Mn5Ni (space group P-62m) by GGA-PBEsol => cell length a 4.264 angstrom, lattice constant c 3.911 angstrom, crystallographic density Dx 8.989 g/cm^3, average nearest-neighbor distance 2.417 angstrom, minimum interatomic distance 2.416 angstrom
Sc2Te(100) surface (space group C2/m), 7.5 Å thin film by GGA-PBEsol => average nearest-neighbor distance 2.918 angstrom, slab thickness d between the centres of the outermost atoms 5.260 angstrom, minimum interatomic distance 2.878 angstrom